## RuLaBa₂O₆ (space group P1̄), magnesium replacing lanthanum (Mg_{La}), 1/4 substitution
r²SCAN results
remark: not the ground state; doubtful: differences from other cells or methods may come from unequal k-meshes, smearings or other settings
largest local spin magnetic moment μ<sub>spin</sub>: 1.738 Bohr magnetons

## La<sub>3</sub>NPBi(010) surface (space group #11), slab thickness = 8.6 Å
HSE06 results
ionisation energy: 3.16 eV

## NbW<sub>4</sub>Mo(100) surface (space group #12), slab thickness = 15.5 Å
LDA results
density of states N(E) averaged over approximately E<sub>F</sub> ± 0.2 eV: 0.608 states/eV per atom

## Ni<sub>8</sub>Pd<sub>2</sub>AlGa<sub>5</sub> (space group #139)
PET-OMat-S (machine-learned potential) results
transverse wave speed c<sub>T</sub> in a polycrystalline solid: 2.607 km/s
elastic Debye temperature θ<sub>D</sub>: 375.7 K

## FeSi-type PdAl, Mo incorporated on the Al sublattice, 1 out of 16
TM results
density of states N(E) averaged over approximately E<sub>F</sub> ± 0.4 eV: 0.313 states/eV per atom

## Nb<sub>2</sub>MoAlC<sub>2</sub> (space group #156), neutral Al monovacancy (next to 6 Al and 6 Nb), pure-element reservoirs, 48-atom supercell
SevenNet-0 (machine-learned potential) results
formation energy E<sub>f</sub>: 2.42 eV

## MnAl<sub>5</sub> (space group #11), neutral interstitial Al, 36-atom supercell
AM05 results
density of states N(E) averaged over approximately E<sub>F</sub> ± 0.4 eV: 0.504 states/eV per atom

## AlSiCN (space group #156), vanadium incorporated on the Si sublattice, 1 out of 18
r²SCAN results
remark: doubtful: the run may have ended in a false, metastable or unconverged electronic or spin state
substitutional energy: 1.99 eV

## PtPdTe<sub>2</sub>Se<sub>2</sub> (space group #14)
PBEsol results
min. optical phonon freq. at Γ (imag. as negative): 51.73 1/cm

## Al<sub>2</sub>Se<sub>3</sub> (space group #156)
rVV10 results
heat of formation: -0.81 eV/atom
experiment: Al2Se3 (phase not stated): formation enthalpy -135 kcal/mol (298 K)

## Ti<sub>6</sub>VMoC<sub>6</sub>N<sub>2</sub> (space group #6)
r²SCAN results
density of states N(E) averaged over approximately E<sub>F</sub> ± 0.4 eV: 0.340 states/eV per atom
Ti<sub>3</sub>MoC<sub>3</sub>N–Ti<sub>3</sub>VC<sub>3</sub>N mixing energy (R3m endmembers as reference): -0.450 meV/atom

## Zr<sub>6</sub>SnBi<sub>2</sub> (space group #189)
SOGGA results
remark: doubtful: it includes the strain energy of another functional's geometry
heat of formation: -0.46 eV/atom

## Ti<sub>2</sub>VSi<sub>6</sub>(001) surface (space group #21), slab thickness = 19.4 Å
LDA results
density of states N(E) averaged over approximately E<sub>F</sub> ± 0.2 eV: 0.466 states/eV per atom

## TaW<sub>6</sub>(100) surface (space group #139), slab thickness = 4.8 Å
HSE06 results
remark: doubtful: it includes the strain energy of another functional's geometry
surface energy: 4.43 J/m^2

## Rh2PdSn (space group I4/mmm), neutral Rh vacancy, 32-atom cell, from the pure elements
r²SCAN results
formation energy E<sub>f</sub>: 0.51 eV

## shandite Ni<sub>3</sub>Pb<sub>2</sub>S<sub>2</sub>, neutral S monovacancy, pure-element reservoirs, 28-atom supercell
WC results
remark: doubtful: it includes the strain energy of another functional's geometry
formation energy E<sub>f</sub>: 2.92 eV

## Hf6PtSe2 (space group P-62m), (10-10) surface, 6.4 Å film
HSE06 results
remark: doubtful: it includes the strain energy of another functional's geometry
surface energy: 1.28 J/m^2

## 4H-NbSe<sub>2</sub>, O incorporated on the Se sublattice (site 3 of 4), 1 out of 24
rev-vdW-DF2 results
substitutional energy: -2.00 eV

## 1T-NbTe<sub>2</sub>, free-standing 2D crystal, 2L
LDA results
density of states N(E) averaged over approximately E<sub>F</sub> ± 0.2 eV: 0.621 states/eV per atom

## Ag<sub>2</sub>Al<sub>7</sub>(11-20) surface (space group #162), slab thickness = 7.6 Å
optB88-vdW results
remark: doubtful: it includes the strain energy of another functional's geometry
surface energy: 0.97 J/m^2

## CdZnSSe (space group #31)
Stillinger-Weber (force field) results
atomic volume: 23.8 Å3/atom

## Ni<sub>5</sub>SnGe (space group #123), Si incorporated on the Ge sublattice, 1 out of 4
optB88-vdW results
remark: doubtful: it includes the strain energy of another functional's geometry
substitutional energy: -0.80 eV

## Cs2TeCl4Br2 (space group I4/mmm), (100) surface, 3.8 Å film
r2SCAN+SOC results
remark: doubtful: it includes the strain energy of another functional's geometry
surface energy: 0.12 J/m^2

## K<sub>2</sub>CdGeSe<sub>2</sub>S<sub>2</sub> (space group #5)
LDA results
remark: doubtful
directionally averaged hole effective mass (harmonic mean): 0.756 m₀

## In8PAs3Sb4 (space group Cm), Ge substituting for Sb (site 2 of 4), 1 in 12
PBEsol results
substitutional energy: 0.55 eV

## BaAg<sub>2</sub>SnSe<sub>3</sub>Te (space group #1), Fe incorporated on the Sn sublattice, 1 out of 4
r²SCAN results
remark: doubtful
substitutional energy: 0.78 eV

## Cu<sub>2</sub>InAlSe<sub>4</sub> (space group #42)
r²SCAN results
directionally averaged hole effective mass (harmonic mean): 0.255 m₀

## La<sub>2</sub>Pt<sub>3</sub>As (space group #69), Zn incorporated on the As sublattice, 1 out of 6
vdW-DF2 results
remark: doubtful: it includes the strain energy of another functional's geometry
substitutional energy: 0.62 eV

## Ca<sub>4</sub>GeS<sub>5</sub>(100) surface (space group #79), slab thickness = 8.9 Å
HSE06 results
calculated lowest direct bandgap: 3.317 eV

## Ti<sub>8</sub>Cd<sub>2</sub>CuAg (space group #25)
LDA results
remark: doubtful: it includes the strain energy of another functional's geometry
heat of formation: -0.06 eV/atom

## α-ThCl<sub>4</sub>
HSE06 results
calculated lowest direct bandgap: 5.420 eV

## VTaO4 (space group P21/c), (001) surface, 7.5 Å film
PET-OMat-S (machine-learned potential) results
surface energy: 1.38 J/m^2